Computed values

With r2SCAN+rVV10 and r2SCAN, we obtain for SnP2Se3S3 (No. 146) a strongest infrared line wavenumber of 543 cm-1, a band strength A of the most intense IR absorption of 1087 km/mol, a total IR intensity of 2619 km/mol and a maximum polar-mode LO frequency ω_LO of 558 cm-1.

With r2SCAN+U and HSE06, we obtain for MoV2TaO6 (No. 146) a strongest infrared line wavenumber of 485 cm-1, a band strength A of the most intense IR absorption of 2205 km/mol, a total IR intensity of 9001 km/mol and a maximum polar-mode LO frequency ω_LO of 727 cm-1.

With r2SCAN+rVV10 and r2SCAN, we obtain for Cd4TeSe2S (No. 121) a strongest infrared line wavenumber of 173 cm-1, a band strength A of the most intense IR absorption of 417 km/mol, a total IR intensity of 1570 km/mol and a maximum polar-mode LO frequency ω_LO of 285 cm-1.

Calculations on Mg3SiO4F2 (Pnma) with r2SCAN yield a strongest infrared line wavenumber of 882 cm-1, a band strength A of the most intense IR absorption of 636 km/mol, a total IR intensity of 4898 km/mol and a maximum polar-mode LO frequency ω_LO of 1057 cm-1.

With r2SCAN+rVV10 and r2SCAN, we obtain for (NH4)2SrFe(CN)6 (No. 14) a strongest infrared line wavenumber of 3242 cm-1, a band strength A of the most intense IR absorption of 2467 km/mol, a total IR intensity of 17168 km/mol and a maximum polar-mode LO frequency ω_LO of 3377 cm-1.

With r2SCAN+rVV10 and r2SCAN, we obtain for Hf2Se3S (No. 164) a strongest infrared line wavenumber of 109 cm-1, a band strength A of the most intense IR absorption of 1971 km/mol, a total IR intensity of 2663 km/mol and a maximum polar-mode LO frequency ω_LO of 297 cm-1.

Calculations on IrSbSe4 (No. 12) with r2SCAN+rVV10 and r2SCAN yield a strongest infrared line wavenumber of 162 cm-1, a band strength A of the most intense IR absorption of 257 km/mol, a total IR intensity of 780 km/mol and a maximum polar-mode LO frequency ω_LO of 243 cm-1.

Calculations on CsP7 (No. 57) with r2SCAN+rVV10 and r2SCAN yield a strongest infrared line wavenumber of 194 cm-1, a band strength A of the most intense IR absorption of 58.8 km/mol, a total IR intensity of 241 km/mol and a maximum polar-mode LO frequency ω_LO of 487 cm-1.

With r2SCAN, we obtain for AlK3O3 (No. 12) a strongest infrared line wavenumber of 748 cm-1, a band strength A of the most intense IR absorption of 551 km/mol, a total IR intensity of 2638 km/mol and a maximum polar-mode LO frequency ω_LO of 810 cm-1.

With r2SCAN, we obtain for β-ZnP2O6 a strongest infrared line wavenumber of 901 cm-1, a band strength A of the most intense IR absorption of 997 km/mol, a total IR intensity of 6388 km/mol and a maximum polar-mode LO frequency ω_LO of 1343 cm-1.

With r2SCAN+U and HSE06, we obtain for schafarzikite-type MnSb2O4 a strongest infrared line wavenumber of 541 cm-1, a band strength A of the most intense IR absorption of 1506 km/mol, a total IR intensity of 4998 km/mol and a maximum polar-mode LO frequency ω_LO of 705 cm-1.

Calculations on Ga2AlSb3 (I-4m2) with r2SCAN+rVV10 and r2SCAN yield a strongest infrared line wavenumber of 311 cm-1, a band strength A of the most intense IR absorption of 294 km/mol, a total IR intensity of 801 km/mol and a maximum polar-mode LO frequency ω_LO of 341 cm-1.

Calculations on alpha-Bi2O3 (No. 14) with r2SCAN yield a strongest infrared line wavenumber of 189 cm-1, a band strength A of the most intense IR absorption of 843 km/mol, a total IR intensity of 5363 km/mol and a maximum polar-mode LO frequency ω_LO of 568 cm-1.

With r2SCAN, we obtain for Sr3MgTa2O9 (P-3m1) a strongest infrared line wavenumber of 233 cm-1, a band strength A of the most intense IR absorption of 2961 km/mol, a total IR intensity of 15479 km/mol and a maximum polar-mode LO frequency ω_LO of 880 cm-1.

With r2SCAN, we obtain for MgCN2 (No. 166) a strongest infrared line wavenumber of 2140 cm-1, a band strength A of the most intense IR absorption of 2358 km/mol, a total IR intensity of 3777 km/mol and a maximum polar-mode LO frequency ω_LO of 2284 cm-1.

Calculations on CdS (No. 160) with r2SCAN+rVV10 and r2SCAN yield a strongest infrared line wavenumber of 236 cm-1, a band strength A of the most intense IR absorption of 361 km/mol, a total IR intensity of 551 km/mol and a maximum polar-mode LO frequency ω_LO of 301 cm-1. In the lab, CdS (wurtzite, P63mc) shows a zone-centre LO phonon of 304 cm⁻¹.